r2SCAN and r2SCAN+rVV10 predicts that AlBiCdTe (R3m) has an electronic permittivity of 11.4, an ionic permittivity of 2.43, a refractive index of 3.38, a birefringence of 0.136, a reflectance below the gap of 0.296 and an electronic polarisability of 24.5 Å³ per formula unit.

HSE06 hybrid DFT predicts that Cu2GdO4 (C2/c) has an electronic permittivity of 5.89, a refractive index of 2.43, a birefringence of 0.546, a reflectance below the gap of 0.173 and an electronic polarisability of 11.5 Å³ per formula unit.

r2SCAN meta-GGA predicts that Na3VO4·3H2O (R3) has an electronic permittivity of 2.64, an ionic permittivity of 4.04, a refractive index of 1.63, a birefringence of 0.031, a reflectance below the gap of 0.057 and an electronic polarisability of 13.4 Å³ per formula unit.

Experiment gives OSn (P4/nmm) a refractive index of 2.78 (at 589 nm). HSE06 hybrid DFT gives OSn (Pmn21) an electronic permittivity of 6.12, a refractive index of 2.47, a birefringence of 0.355, a reflectance below the gap of 0.180 and an electronic polarisability of 5.73 Å³ per formula unit.